Formula, Space group, System, Method, Result
HgSe2, "P3_121, no. 152", temperature: 300, r2SCAN+rVV10, "largest eigenvalue of κ_lat (r2SCAN, phonon BTE, T = 300 K) 1.16 W/(m·K); r2SCAN-BTE orientationally averaged lattice thermal conductivity at 300 K in the isotopically pure limit 0.89 W/(m·K); Γ_4ph/Γ_total of heat-carrying phonons at 300 K (r2SCAN, BTE) 15.4 %; phonon mean free path at 50% cumulative lattice thermal conductivity at 300 K (BTE, r2SCAN) 22.0 nm; κL along a at 300 K (BTE, r2SCAN) 0.75 W/(m·K); κph(300 K) parallel to b from the Peierls–Boltzmann equation at the r²SCAN level 0.75 W/(m·K)"
ordered Ga0.2Al0.8Sb, "Imm2, no. 44", -, r2SCAN+rVV10, "largest eigenvalue of κ_lat (r2SCAN, phonon BTE, T = 300 K) 41.83 W/(m·K)"